DFT results

Within ωB97M-V//r2SCAN+rVV10, the reaction SiH4(g) + H* → SiH3* + H2(g) (exchange with a surface group; the molecule's Si atom gives one of its own H atoms to the leaving group, and takes the surface's) at a surface Si atom on hydrogen-terminated 4H-SiC(0001) surface (lateral cell area of 0.98 nm²) (remark: not checked against measurements) is found to have an activation barrier (from the adsorbed state) of 2.51 eV, a transition-state energy (relative to the separated reactants) of 2.34 eV and an overall barrier (largest rise from any state to a later one, desorption included) of 2.51 eV.